DFT-PBEsol gives Mg at the Rh(111)/β-Si3N4(0001) coincidence interface (solute coverage 1 atom per 1.56 nm², 25:3 coincidence cell, 30° rotation, Si3N4 strained 2% and 2%) (remark: the same calculation in r2SCAN missed its lab check; an idealized interface, with no sites tried inside the Si3N4; the fracture surfaces are metastable) a Rice-Wang change in work of separation per solute atom, solute on the Rh fracture surface (negative if embrittling) of 0.10 eV.
RPBE gives C at the Rh(111)/TiN(001) coincidence interface (solute coverage 1 atom per 1.00 nm², 16:11 coincidence cell, 4.3° rotation, TiN strained 2.4% and -0.8%) (remark: the same calculation in r2SCAN missed its lab check; an idealized interface, with no sites tried inside the TiN) a Rice-Wang change in work of separation per solute atom, solute on the Rh fracture surface (negative if embrittling) of 0.00 eV.
DFT-r2SCAN predicts that Ru at the Rh(111)/TaN(0001) coincidence interface with Ta-terminated WC-type TaN (solute coverage 1 atom per 1.00 nm², 16:13 coincidence cell, 13.9° rotation, TaN strained 1.5% and 1.5%) (remark: this method missed its lab check; an idealized interface, with no sites tried inside the TaN; the host has moments that may be an artifact; the conductor would break within itself first) has a Rice-Wang change in work of separation per solute atom, solute on the Rh fracture surface (negative if embrittling) of -0.19 eV and a Δ(2γ_int), solute on the Rh fracture surface of -0.03 J/m^2.
DFT-PBEsol predicts that Bi solute at the Σ13 (431)/[-111] symmetrical tilt grain boundary of fcc Cu (A = 0.98 nm² per solute) (remark: only its sign in r2SCAN was checked against measurements) has a free-surface minus interface segregation energy per solute atom (Rice-Wang, negative = embrittling), with the most stable site on either fracture surface of -1.60 eV.
DFT-PBEsol gives zirconium at the coincidence interface of iridium (111) with silicon-terminated 3C-SiC(111) (solute coverage 1 atom per 0.77 nm², 4:3 coincidence cell, 30° rotation, SiC strained 1.9% and 1.9%) (remark: the same calculation in r2SCAN missed its lab check; an idealized interface, with no sites tried inside the SiC; the conductor would break within itself first) a Rice-Wang change in work of separation per solute atom, solute on the Ir fracture surface (negative if embrittling) of 0.29 eV.
DFT-PBEsol predicts that Zr at the Ir(111)/β-Si3N4(0001) coincidence interface (solute coverage 1 atom per 1.60 nm², 25:3 coincidence cell, 30° rotation, Si3N4 strained 3.2% and 3.2%) (remark: the same calculation in r2SCAN missed its lab check; an idealized interface, with no sites tried inside the Si3N4; the fracture surfaces are metastable; includes a transfer of charge that parted faces wouldn't have) has a solute-induced change in the work of separation per solute atom in the Rice-Wang model, solute on the Si3N4 side after fracture (negative = embrittling) of 2.25 eV.
DFT-PBEsol predicts that Ar at the Cu/TiN coincidence phase boundary with (111) planes facing each other and N-terminated TiN (solute coverage 1 atom per 0.66 nm², 4:3 coincidence cell, 30° rotation, TiN strained -2.4% and -2.4%) (remark: the same calculation in r2SCAN missed its lab check; an idealized interface, with no sites tried inside the TiN) has a solute-induced change in the work of separation per solute atom in the Rice-Wang model, solute on the TiN side after fracture (negative = embrittling) of -5.21 eV.
RPBE gives substitutional S on an Si site at the coincidence interface between tetragonal MoSi2(110) and O-terminated α-quartz SiO2(0001) (solute coverage 1 atom per 1.59 nm², 9:7 coincidence cell, 19° rotation, SiO2 strained 4.4% and 4%) (remark: the same calculation in r2SCAN missed its lab check; an idealized interface, with no sites tried inside the SiO2; the partner has distorted; the conductor would break within itself first; the fracture surfaces are metastable; the bare oxygen-rich face may have a lower form) a solute-induced change in the work of separation per solute atom in the Rice-Wang model, solute on the MoSi2 side after fracture (negative = embrittling) of -1.33 eV.
RPBE+D4 predicts that nickel at the coincidence interface joining Cu(111) to a graphene bilayer (one solute atom per 0.66 nm², matched at 12:13 surface cells, rotated by 16.1°, graphene strained by -1.5% and -1.5%) (remark: the same calculation in r2SCAN missed its lab check; an idealized interface, with no sites tried inside the graphene) has a Rice-Wang strengthening energy η per solute atom (η < 0 for embrittlement, solute on the graphene side after separation) of 4.05 eV.
RPBE predicts that B20-structured CoSi(001) / TiN(111) (N-terminated) coincidence interface containing interstitial B (solute coverage 1 atom per 1.15 nm², 6:15 coincidence cell, 0° rotation, TiN strained 1.5% and -2.4%) (remark: the same calculation in r2SCAN missed its lab check; an idealized interface, with no sites tried inside the TiN; the host has moments that may be an artifact; the interface was relaxed in a higher electronic state) has a solute-induced change in the work of separation per solute atom in the Rice-Wang model, solute on the CoSi side after fracture (negative = embrittling) of 1.62 eV.
RPBE gives Y-segregated Cu(111)/Ru(0001) coincidence interface (Γ = 1/0.72 atoms/nm², 13:12 interface supercell, twisted by 16.1°, Ru lattice strained -2.7% and -2.7%) (remark: the same calculation in r2SCAN missed its lab check; an idealized interface, with no sites tried inside the Ru; the conductor would break within itself first) a Rice-Wang change in work of separation per solute atom, solute on the Ru fracture surface (negative if embrittling) of -0.94 eV.
DFT-r2SCAN predicts that Ni at the Σ7 (0001) twist grain boundary in hcp Ru (one solute atom per 1.33 nm²) (remark: only its sign was checked against measurements) has a free-surface minus interface segregation energy per solute atom (Rice-Wang, negative = embrittling), with the most stable site on either fracture surface of -0.01 eV and a change in work of separation per unit area (solute at its most stable site on either fracture surface) of 0.00 J/m^2.
DFT-r2SCAN gives Cu substituting for Si at the coincidence interface of tetragonal WSi2(110) with N-terminated TiN(111) (one solute atom per 0.71 nm², matched at 4:9 surface cells, rotated by 0.2°, TiN strained by 1.2% and 0.4%) (remark: this method missed its lab check; an idealized interface, with no sites tried inside the TiN; the fracture surfaces are metastable) a solute-induced change in the work of separation per solute atom in the Rice-Wang model, solute on the WSi2 side after fracture (negative = embrittling) of -0.18 eV and a shift in the work of separation per unit interface area due to segregation, for cleavage leaving the solute on WSi2 of -0.04 J/m^2.
DFT-PBEsol gives Au at the coincidence interface of Cu(111) with N-terminated WC-type TaN(0001) (one solute atom per 0.66 nm², matched at 4:3 surface cells, rotated by 30°, TaN strained by -0.6% and -0.6%) (remark: the same calculation in r2SCAN missed its lab check; an idealized interface, with no sites tried inside the TaN; the fracture surfaces are metastable) a Rice-Wang change in work of separation per solute atom, solute on the Cu fracture surface (negative if embrittling) of -0.54 eV.
DFT-PBEsol predicts that H-segregated Cu(111)/Mo(110) coincidence interface (Γ = 1/1.11 atoms/nm², 10:8 interface supercell, twisted by 5.3°, Mo lattice strained 0.3% and -1.7%) (remark: the same calculation in r2SCAN missed its lab check; an idealized interface, with no sites tried inside the Mo; the conductor would break within itself first) has a Rice-Wang change in work of separation per solute atom, solute on the Mo fracture surface (negative if embrittling) of -0.71 eV.
RPBE predicts that B at the coincidence interface of Ru(0001) with Ti(0001) (one solute atom per 1.01 nm², matched at 16:13 surface cells, rotated by 13.9°, Ti strained by 2.2% and 2.2%) (remark: the same calculation in r2SCAN missed its lab check; an idealized interface, with no sites tried inside the Ti; the conductor would break within itself first) has a Rice-Wang change in work of separation per solute atom, solute on the Ru fracture surface (negative if embrittling) of 0.39 eV.
DFT-PBEsol gives the Cu_Al substitution at the CSL Σ7 (321)[-111] symmetric tilt boundary in NiAl (CsCl structure) (A = 0.92 nm² per solute) (remark: not checked against measurements) a free-surface minus interface segregation energy per solute atom (Rice-Wang, negative = embrittling), with the most stable site on either fracture surface of 0.44 eV.
DFT-r2SCAN predicts that Ta at the coincidence interface of Ru(0001) with N-terminated wurtzite AlN(000-1) (one solute atom per 0.76 nm², matched at 4:3 surface cells, rotated by 30°, AlN strained by 0.5% and 0.5%) (remark: this method missed its lab check; an idealized interface, with no sites tried inside the AlN; includes a transfer of charge that parted faces wouldn't have) has a solute-induced change in the work of separation per solute atom in the Rice-Wang model, solute on the AlN side after fracture (negative = embrittling) of -1.31 eV and a shift in the work of separation per unit interface area due to segregation, for cleavage leaving the solute on AlN of -0.28 J/m^2.
DFT-PBEsol gives Mn at the Ir(111)/N-terminated wurtzite AlN(000-1) coincidence interface (solute coverage 1 atom per 0.77 nm², 4:3 coincidence cell, 30° rotation, AlN strained 1% and 1%) (remark: the same calculation in r2SCAN missed its lab check; an idealized interface, with no sites tried inside the AlN; the fracture surfaces are metastable; includes a transfer of charge that parted faces wouldn't have) a solute-induced change in the work of separation per solute atom in the Rice-Wang model, solute on the AlN side after fracture (negative = embrittling) of -1.16 eV.
DFT-PBEsol predicts that P at the Mo(110)/TaN(0001) coincidence interface with N-terminated WC-type TaN (solute coverage 1 atom per 1.05 nm², 15:14 coincidence cell, 0.4° rotation, TaN strained 1.4% and -0.7%) (remark: the same calculation in r2SCAN missed its lab check; an idealized interface, with no sites tried inside the TaN; the fracture surfaces are metastable) has a Rice-Wang change in work of separation per solute atom, solute on the Mo fracture surface (negative if embrittling) of -1.55 eV.
DFT-r2SCAN predicts that an N interstitial located at the Sigma 5 (310)[001] symmetric tilt boundary in L12-ordered Al3Sc (A = 1.06 nm² per solute) (remark: not checked against measurements) has a free-surface minus interface segregation energy per solute atom (Rice-Wang, negative = embrittling), with the most stable site on either fracture surface of -0.17 eV and a change in work of separation per unit area (solute at its most stable site on either fracture surface) of -0.03 J/m^2.
DFT-PBEsol predicts that fcc Ir Σ3(112)[1-10] symmetrical tilt grain boundary with Nb solute (A = 0.72 nm² per solute) (remark: only its sign in r2SCAN was checked against measurements) has a Rice-Wang strengthening energy per solute atom (positive = strengthening, negative = embrittling), solute left at its as-cleaved site of -0.01 eV.
RPBE predicts that Ru_Si at the (103)[010] symmetric tilt grain boundary in C11b WSi2 (A = 1.00 nm² per solute) (remark: not checked against measurements) has a free-surface minus interface segregation energy per solute atom (Rice-Wang, negative = embrittling), with the most stable site on either fracture surface of -0.34 eV.
DFT-PBEsol gives S on an Al site at the Al-terminated θ-CuAl2(001)/Ta-terminated WC-type TaN(0001) coincidence interface (solute coverage 1 atom per 1.08 nm², 3:15 coincidence cell, 15° rotation, TaN strained 0.1% and -3.7%) (remark: the same calculation in r2SCAN missed its lab check; an idealized interface, with no sites tried inside the TaN; the conductor would break within itself first; the fracture surfaces are metastable) a solute-induced change in the work of separation per solute atom in the Rice-Wang model, solute on the CuAl2 side after fracture (negative = embrittling) of -1.71 eV.
DFT-PBEsol predicts that Cl at the Σ11 (113)[1-10] symmetric tilt grain boundary in fcc Au (one solute atom per 0.71 nm²) (remark: only its sign in r2SCAN was checked against measurements) has a Rice-Wang strengthening energy per solute atom (positive = strengthening, negative = embrittling), solute left at its as-cleaved site of -1.86 eV.
RPBE gives zirconium at the coincidence interface of rhodium (111) with silicon-terminated 3C-SiC(111) (solute coverage 1 atom per 0.75 nm², 4:3 coincidence cell, 30° rotation, SiC strained 0.7% and 0.7%) (remark: the same calculation in r2SCAN missed its lab check; an idealized interface, with no sites tried inside the SiC; the conductor would break within itself first; includes a transfer of charge that parted faces wouldn't have) a solute-induced change in the work of separation per solute atom in the Rice-Wang model, solute on the SiC side after fracture (negative = embrittling) of 2.21 eV.
DFT-r2SCAN predicts that silver substituting for cobalt at the coincidence interface between Si-terminated CoSi2(111) and Ta-terminated WC-type TaN(0001) (solute coverage 1 atom per 0.86 nm², 7:12 coincidence cell, 10.9° rotation, TaN strained -2.2% and -2.2%) (remark: this method missed its lab check; an idealized interface, with no sites tried inside the TaN; the conductor would break within itself first) has a solute-induced change in the work of separation per solute atom in the Rice-Wang model, solute on the TaN side after fracture (negative = embrittling) of -1.05 eV and a shift in the work of separation per unit interface area due to segregation, for cleavage leaving the solute on TaN of -0.20 J/m^2.
DFT-r2SCAN gives Ti-for-Al substitution at the NiAl(110)‖w-AlN(000-1) (N-terminated) coincidence interface (solute coverage 1 atom per 0.93 nm², 8:11 coincidence cell, 12.4° rotation, AlN strained 3.7% and -2.7%) (remark: this method missed its lab check; an idealized interface, with no sites tried inside the AlN; the conductor would break within itself first; includes a transfer of charge that parted faces wouldn't have) a solute-induced change in the work of separation per solute atom in the Rice-Wang model, solute on the AlN side after fracture (negative = embrittling) of -2.73 eV and a shift in the work of separation per unit interface area due to segregation, for cleavage leaving the solute on AlN of -0.47 J/m^2.
DFT-PBEsol gives In substituting for Cu at the (211) twin boundary in θ-CuAl2 (A = 0.74 nm² per solute) (remark: not checked against measurements; a lower, rearranged form isn't counted) a free-surface minus interface segregation energy per solute atom (Rice-Wang, negative = embrittling), with the most stable site on either fracture surface of -1.64 eV.
DFT-r2SCAN gives S_Si at the (114)[1-10] symmetric tilt grain boundary in C11b MoSi2 (A = 0.81 nm² per solute) (remark: not checked against measurements; the fracture surfaces are metastable; the host has moments that may be an artifact) a Rice-Wang strengthening energy per solute atom (positive = strengthening, negative = embrittling), solute left at its as-cleaved site of -1.64 eV and a segregation-induced change in ideal work of fracture per unit area, solute staying at its as-cleaved site of -0.32 J/m^2.
DFT-r2SCAN predicts that interstitial O at the metastable form of the coincidence interface of IrAl(110) with O-terminated α-quartz SiO2(0001) (solute coverage 1 atom per 1.27 nm², 10:6 coincidence cell, 0° rotation, SiO2 strained 1.4% and -0.6%) (remark: this method missed its lab check; an idealized interface, with no sites tried inside the SiO2; the partner has distorted; the clean interface may be only metastable; the host has moments that may be an artifact; the conductor would break within itself first; the fracture surfaces are metastable; the bare oxygen-rich face may have a lower form) has a solute-induced change in the work of separation per solute atom in the Rice-Wang model, solute on the IrAl side after fracture (negative = embrittling) of -2.33 eV and a shift in the work of separation per unit interface area due to segregation, for cleavage leaving the solute on IrAl of -0.29 J/m^2.
DFT-PBEsol predicts that Al_Ta at the (11-21) twin boundary of WC-type TaN (A = 0.66 nm² per solute) (remark: not checked against measurements) has a Rice-Wang strengthening energy per solute atom (positive = strengthening, negative = embrittling), solute left at its as-cleaved site of -1.90 eV.